Calculated properties

O12Se4SnTi [P-1] | r2SCAN+rVV10 (remark: doubtful: it includes the strain energy of another functional's geometry) | formation energy: -1.46 eV atom⁻¹
NiPdPt2Si4 [Pm] | RPBE | formation energy: -0.53 eV atom⁻¹
SSeW [P-3m1] | vdW-DF-cx (remark: doubtful: it includes the strain energy of another functional's geometry) | formation energy: -0.77 eV atom⁻¹
LaOBiS2 [P4/nmm], sheet, 1 layer | PBE+D3(BJ) | formation energy: -1.82 eV atom⁻¹
Cd3Mg2O6Zn [Cm] | SevenNet-l3i5 (machine-learned potential) | formation energy: -1.60 eV atom⁻¹
ordered Bi2Sb2Te1.5Se1.5 [Cm] | DFT-LDA | formation energy: -0.15 eV atom⁻¹
Zn2Cd3SSe2Te2 [Cm] | DFT-LDA (remark: doubtful: it includes the strain energy of another functional's geometry) | formation energy: -0.47 eV atom⁻¹
Mg6O8SnZn [C2/m] | PBE+D3 | formation energy: -2.42 eV atom⁻¹